Ti3HfNiMgO10 (P2/m) was studied in hybrid DFT (HSE06), where its atomic volume equals 11.7 Å3/atom.

Sr3MgCdSb2Te2 (R3m) was studied in r2SCAN+rVV10, where its atomic volume equals 33.2 Å3/atom.